Calculated properties

crystal, system, theory, remark, result
"dried amorphous SiO2, with strained, exposed Si and 1.4 free OH per nm²", "reaction SnCl4 → SnCl3* + Cl*, 1.45 nm² cell", r2SCAN+rVV10, this method missed its lab check on barriers; an unconfirmed saddle; one patch of a glass that a learned potential made; the slab has a lower form, transition-state energy relative to the adsorbed state 0.61 eV; ETS relative to the separated reactants -0.29 eV
"Si(111), with one H on each top Si atom", "etch step (*Si)GeCl3 + Cl(g) → *Si• + GeCl4(g) (Cl• breaking the last Ge-Si back bond, from the Ge side), 1.15 nm² cell", rev-vdW-DF2//r2SCAN+rVV10, r2SCAN+rVV10 missed its lab check on barriers; its electronic state is in doubt; semilocal DFT tends to lower or remove radicals' barriers; the saddle covers only a later part of the step, "activation energy from the initial state 0.17 eV; Ea,overall (largest rise from any state to a later one, incl. desorption) 0.35 eV"
"otherwise H-covered Si(001)-2×1, with one Ge atom in the nearest like top site that isn't bonded to the site", "reaction Si2H6(g) → SiH3* + SiH3* (dissociative adsorption) at the two atoms of one dimer (bare Si and bare Si), 2.36 nm² cell", HSE06-D3(BJ)//r2SCAN+rVV10, r2SCAN+rVV10 missed its lab check on barriers, forward reaction barrier from the adsorbed state 0.31 eV; ETS relative to separated reactants -0.28 eV; reverse activation energy 2.61 eV; effective energy barrier (largest climb from any state to any later state on the path) 0.31 eV
"β-Si3N4(0001) (NH2: 6.0/nm², NH: 6.0/nm²)", "reaction N-H* + SiH3(NiPr2) → N-SiH2(NiPr2)* + H2 (first ligand exchange), slab area 1.50 nm² per cell", RPBE//r2SCAN+rVV10, r2SCAN+rVV10 missed its lab check on barriers; a higher saddle may lie on the way, "barrier height ΔE‡ referenced to the adsorbed reactant state 1.65 eV; TS energy relative to isolated reactants 2.03 eV; reverse activation barrier Ea,r with respect to the adsorbed products 2.08 eV; overall ΔE‡ including the desorption step (greatest rise from any state to any that follows it) 2.03 eV"
bare TiN(100), "reaction Ru(dmbd)(CO)3 → Ru(CO)3* + dmbd* (Ru(dmbd)(CO)3 = tricarbonyl(2,3-dimethylbutadiene)ruthenium) at a full inhibitor layer of pyridine (bound by pyridine → C5H4N* + ½ H2; 4.5 per nm²), 1.78 nm² cell", optB88-vdW//r2SCAN+rVV10, "not checked against measurements; from a constrained structure, not a true saddle; its electronic state is in doubt", transition-state energy relative to the adsorbed state 6.03 eV